Calculated properties

a collision-limit estimate on ωB97M(2)//PBE0-D3(BJ) predicts that the gas-phase reaction HfF4(NCMe) → HfF4 + MeCN (NCMe: acetonitrile) (remark: not checked against measurements) has an upper-bound log10 k(p→∞) at 200 °C, with k in s⁻¹ of 8.3, an upper-bound log10 k(p→∞) at 300 °C, with k in s⁻¹ of 9.8 and an upper-bound log10 k(p→∞) at 400 °C, with k in s⁻¹ of 10.9.
rev-vdW-DF2 gives the SiHCl2/Mo(321) adsorption system (remark: this method missed its lab check) an E_form (ref. HCl(g), SiH4(g), H2(g)) of -4.46 eV.
r²SCAN+rVV10 predicts that calcium- and vanadium-codoped wurtzite AlN, with 8.33% and 4.17% of cation sites occupied, respectively (stress-free, one quasi-random Al42Ca4V2N48 cell) (remark: not checked against measurements) has an a-axis length of 3.165 Å and a cell parameter c of 5.021 Å.
r2SCAN predicts that crystalline germanium (Fd-3m) with 8.1×10²⁰ cm⁻³ of tellurium impurities occupying 1.85% of the lattice sites (periodic array of neutral dopants, at the undoped r2SCAN lattice) (remark: not checked against measurements; rough, as the carriers share unlike valleys) has a computed bandgap shift caused solely by the dopants' lattice strain of -0.060 eV.
RPBE//rev-vdW-DF2 gives SiF4 on Co/Si-terminated CoSi(100) (remark: the same calculation in rev-vdW-DF2 missed its lab check) an E_ads (negative if bound) of 0.11 eV and an E_form (ref. HF(g), SiH4(g), H2(g)) of -4.52 eV.
r2SCAN gives the Sn–N complex (SnSi–NO) in quartz (SiO2) (space group P3_221) (charge 0, C1 symmetry, atom: the defect's N, with 1 Si and 1 Sn as neighbours) an ωE (stiffest axis, all other atoms clamped) of 859 1/cm, a ν̃_E (intermediate-stiffness axis, all other atoms fixed) of 466 1/cm and an Einstein wavenumber along the softest principal axis (all other atoms fixed) of 246 1/cm.
r²SCAN+rVV10 gives a surface Rh atom (bonded to 9 Rh, and to C of the adsorbate; 0.1 Å above the adsorbate-free surface's top heavy atom) beside intact adsorbed CF3 on Rh(111) (clean surface) (coverage 1.01 per nm²) a minimum Rh–Rh bond length of 2.69 Å, a longest Rh-Rh bond distance of 2.76 Å and a r(Rh_surf–C_ads) of 2.01 Å.
B2GP-PLYP-D3(BJ)//ωB97X-D3(BJ) gives the gas-phase dissociative electron attachment e⁻ + SiMe2Et → SiMeEt⁻ + CH3 (remark: not checked against measurements) a 0 K thermochemical threshold energy of 2.21 eV.
HSE06 on r²SCAN+rVV10 geometries predicts that layered hexagonal Al0.67Sc0.33N, held flat, with Ge substituted on 12.5% of cation sites and 4.17% of cation sites left vacant for charge compensation (stress-free, one quasi-random Al24Sc16Ge6N48 cell) (remark: not checked against measurements) has a highest occupied level relative to that of the wurtzite phase, aligned at the anions of 0.23 eV and a shift of the conduction band minimum from its wurtzite-phase value, referenced to the anions of -0.14 eV.
LC-ωPBE-D3(BJ)/SMD//B3LYP-D4 gives the aqueous cleavage of the Sn-O bond of Sn(OH)3-OZn(OH)(H2O)2 (a cluster model of an oxide of In, Ga, Zn or Sn, such as IGZO or ITO) by acid hydrolysis with H3O⁺ (3 further explicit waters, etchant at 1 mol/L, hydrolysis) (remark: this method missed its lab check; includes the metal's uptake of water; the metal may hold too few waters; forms with a further bridge, which can be much lower, were left out) a relative Gibbs energy of the pre-reactive complex (25 °C, separated reactants as zero) of -109.1 kJ mol⁻¹, a G(TS) − ΣG(isolated reactants) for Sn–O bond cleavage at 25 °C of -36.0 kJ mol⁻¹ and a ΔGPC relative to isolated reactants (T = 25 °C) of -86.8 kJ mol⁻¹.
rev-vdW-DF2//r²SCAN+rVV10 predicts that CHF3 adsorbed on bare amorphous InGaZnO4 (coverage 0.86 per nm², intact) (remark: not checked against measurements; one small patch, and a learned potential made the glass) has an adsorption energy E_ads (negative = exothermic) of -0.54 eV.
PBEsol gives Mg migration by the interstitial mechanism in monoclinic ZrO2 (space group P21/c) (path: the lowest for long-range travel, charge +2) (remark: a rival form or path lies close; not checked against measurements) a lowest principal component of the activation elastic dipole tensor, transition state minus the orientation average of the ground state (positive if the crystal expands) of 1.6 eV, a middle eigenvalue of ΔP = P_saddle − ⟨P_ground state⟩, with ⟨ ⟩ the average over orientations (positive for lattice expansion) of 9.6 eV and a largest eigenvalue of ΔPij = Pij(saddle) − ⟨Pij(ground state)⟩ averaged over orientations (positive for lattice expansion) of 19.9 eV.
HSE06 gives Au on Si's site in 4H-SiC (space group P63mc) (on the 2b site with 4 C neighbours at a mean 1.89 Å) a d_min(Au–C), q = -1 of 2.11 Å, a displacement of Au from the lattice site in charge state -1 of 0.06 Å, a d_min(Au–C), q = -2 of 2.13 Å, a displacement of Au from the lattice site in charge state -2 of 0.02 Å, a d_min(Au–C), q = -3 of 2.15 Å and a displacement of Au from the lattice site in charge state -3 of 0.02 Å.
r²SCAN+rVV10 gives the ligand transfer F* + Hacac → acac* + HF, which hands acac to a top In atom (originally bonded to 6 F) on InF3(01-12) slab (1.17 nm² cell) a change in zero-point energy from the adsorbed state to the transition state of -0.01 eV, a ZPE correction to ETS (referenced to separated reactants) of -0.04 eV and a zero-point energy contribution to the adsorption energy prior to reaction of -0.04 eV.
r2SCAN predicts that H bound to the Ta vacancy in Ta2AlC (space group P6_3/mmc) (H next to 1 Al and 2 Ta) (remark: rough, from a coarse k-mesh) has a relaxation volume of -1.7 Å3.
LAK with a full core hole on r²SCAN geometries predicts that an O atom (neighbours Ga at 2.02 Å (which has 5 O), In at 2.07 Å (5 O), In at 2.10 Å (5 O)) in a-In-Ga-O (cation ratio In:Ga = 1:1) (defect-free, quenched sample 1, 1 eV broadening, energy scale calibrated to ZnO's measured peak) (remark: not checked against measurements; a learned potential made the glass) has an O K-edge absorption cross section at the 1st of 4 peaks of 0.91 Mb, an O K-edge XANES peak height (absolute cross section, 2nd of 4 peaks) of 0.55 Mb, a σ_abs at the 3rd of 4 O K-edge peaks of 0.69 Mb and an O K-edge XAS peak cross-section (peak 4 of 4) of 0.63 Mb.
scalar-relativistic CCSD(T) gives the isolated neutral O–In diatomic system (lowest electronic state found, relative to the separate atoms) (remark: not checked against measurements) a pair interaction energy at an interatomic distance of 1.1 Å of 36.54 eV, a pair interaction energy at an interatomic distance of 1.2 Å of 20.83 eV, a pair interaction energy at an interatomic distance of 1.3 Å of 10.73 eV, a pair interaction energy at an interatomic distance of 1.4 Å of 4.411 eV, a pair interaction energy at an interatomic distance of 1.5 Å of 0.599 eV and a pair interaction energy at an interatomic distance of 1.6 Å of -1.591 eV.
r²SCAN-D4//ωB97X-D3(BJ) gives the gas-phase dissociative electron attachment e⁻ + CF3COOH → CF3CO2 + H⁻ (parent molecule: trifluoroacetic acid) (remark: not checked against measurements) a 0 K thermochemical threshold energy of 3.72 eV.
LC-ωPBE-D3(BJ)/SMD//B3LYP-D4 gives the attack of OH⁻ on Si(OH)3-CH2SiH3 (a cluster representing SiC or SiCO) with Si–C cleavage in water (6 further explicit waters, etchant at 1 mol/L, associative path) (remark: this method missed its lab check) a relative Gibbs energy of the pre-reactive complex (25 °C, separated reactants as zero) of -15.4 kJ mol⁻¹, a first transition-state free energy referenced to the reactants at infinite separation (silicon–oxygen bond formation, 25 °C) of 47.4 kJ mol⁻¹, a G_rel of the intermediate (adduct, 25 °C, separated reactants as reference) of 32.6 kJ mol⁻¹, a relative free energy of TS2 at 25 °C (Si-C cleavage and H transfer, separated reactants taken as zero) of 109.1 kJ mol⁻¹ and a ΔGPC relative to isolated reactants (T = 25 °C) of -83.6 kJ mol⁻¹.
DD-PBE0 on HSE06 geometries predicts that Ag on Si's site in diamond cubic Si (space group Fd-3m) (charge -1, spin 1, about C3v symmetry, nucleus: Ag with 4 Si at 2.41 to 2.46 Å, part of the defect and with the most spin) (remark: transition-metal guests' couplings missed their lab check; the ground state is unsure; the orbital term is left out, and may be large) has a (A∥ − A_iso)/2 for ¹⁰⁷Ag of 8.03 MHz.
ωB97M-V/SMD//B3LYP-D4 predicts that the aqueous-phase cleavage of the Si(OH)F-Si backbond by HF on an edge of the H-capped Si10 cage model of Si(100) (3 further explicit waters, etchant at 1 mol/L, associative path) (remark: this method missed its lab check) has an electronic energy of the product complex relative to the isolated reactants of -136.1 kJ mol⁻¹.
r2SCAN predicts that an O atom (neighbours Ga at 1.91 Å (which has 4 O), Zn at 2.00 Å (4 O), Zn at 2.03 Å (4 O), In at 2.27 Å (4 O); 2.77 Å from the defect) at an O vacancy (charge +1; the missing O was bonded to 1 In and 2 Zn; nearest metals Zn at 2.0 Å, Zn at 2.3 Å, In at 2.3 Å, Ga at 3.3 Å and Ga at 3.5 Å) in non-crystalline In–Ga–Zn oxide with [In]:[Ga]:[Zn] = 1:1:2 (remark: not checked against measurements; a learned potential made the glass; it may ionize in a larger cell; this form is never the stable one in HSE06) has an A_iso(¹⁷O) of -110 MHz, a principal ¹⁷O hyperfine coupling constant of smallest magnitude of -103 MHz, an intermediate-magnitude principal component of the oxygen-17 hyperfine interaction of -104 MHz and a principal value of A(¹⁷O) with the largest magnitude of -122 MHz.
r²SCAN+rVV10 predicts that Al(iBu)3 adsorbed on hydroxylated α-Al2O3(0001), with 15.3 bridging OH per nm² (coverage 0.73 per nm², intact) has a total Bader charge summed over the adsorbate atoms, net of nuclear charge of 0.05 e and a ΔE_vac on adsorption of 0.78 eV.
r²SCAN+rVV10//rev-vdW-DF2 predicts that the reaction CH3C(CH2)NC(CH3)NC(CH2)CH3(a) → CH3C(CH2)NC(CH3)NC(CH2)CH2(a) + H(a) on δ-Ni2Si(100), Ni termination, b < a < c axis convention (remark: not checked against measurements) has a reaction energy with each species adsorbed separately of 0.25 eV.